Formula; System; Functional; Remark; IR intensity per cell with the field normal to the surface [km/mol]
bare Ir(111); "band of the rock of CH3 bonded to N (the 2nd highest in wavenumber of 4 such; one mode per cell) at the reacting site after the step Hf(NMe2)4 → Hf(NMe2)3* + NMe2*, 1.0 nm² cell"; rev-vdW-DF2; "not checked against measurements; the product may have lower forms"; 0.4
SiO₂(101) (α-cristobalite, 4.9 single silanols/nm²); band of the O-H stretch of hydrogen-bonded OH bonded to Si (one mode per cell) at the reacting site after the step In-O-H* + HfCl4 → In-O-HfCl3* + HCl (earlier: InMe3 binds at O-H and loses Me as CH4, then H2O replaces the grafted group's Me with OH, releasing CH4 (twice)), simulation cell of 1.6 nm²; rev-vdW-DF2; "not checked against measurements; the product may have lower forms"; 220
amorphous InGaZnO₄ surface with 6.9 OH groups per nm²; "band of the O-C stretch of CH bonded to two C and O (mixed with the C-C stretch of CH3 bonded to C; one mode per cell) at the reacting site before the step O-AlMe(OiPr)* + H2O → O-Al(OH)(OiPr)* + CH4 (earlier: AlMe2(OiPr) monomer binds at O-H and loses Me as CH4), simulation cell of 1.2 nm²"; GGA-PBEsol; "not checked against measurements; one small patch, and a learned potential made the glass"; 16
Si(100)-(2×1) surface made up of H–Si–Si–OH dimers with all OH groups on one side of the row; "band of the Mo-O stretch of O bonded to Mo and Si (mixed with the Si-O stretch of O bonded to Mo and Si; one mode per cell) at the reacting site after the step O-H* + MoO2Cl2 → O-MoO2Cl* + HCl, simulation cell of 1.2 nm²"; GGA-PBEsol; "not checked against measurements; the product may have lower forms"; 0.4
OH-covered monoclinic HfO₂(-111) (2.3 terminal OH nm⁻², 2.3 bridging OH nm⁻²); "band of the O-H stretch of hydrogen-bonded OH bonded to two Hf (the higher in wavenumber of 2 such; one mode per cell) at the reacting site after the step O-H* + MoOCl4 → O-MoOCl3* + HCl, simulation cell of 1.3 nm²"; rev-vdW-DF2; "not checked against measurements; other bonds also changed, which the equation doesn't show; the product may have lower forms"; 62
bare β-Si3N4(0001); "band of the N-C stretch of CH2 bonded to C and N (mixed with the C-C stretch of CH3 bonded to C; the 3rd highest in wavenumber of 4 such; 2 modes per cell) at the reacting site after the step Hf(NEtMe)4 → Hf(NEtMe)3* + NEtMe*, 1.5 nm² cell"; GGA-PBEsol; "not checked against measurements; the product may have lower forms"; 41
clean Ru(0001) surface; "band of the skeletal bend at C bonded to O and W (mixed with the skeletal bend at C bonded to O, two Ru and W; skeletal bend at W bonded to five C and four Ru; the lower in wavenumber of 2 such; 2 modes per cell) at the reacting site before the step W(CO)5* → W(CO)4* + CO* (earlier: W(CO)6 dissociates at its bond to CO), simulation cell of 1.0 nm²"; r2SCAN+rVV10; not checked against measurements; 0.5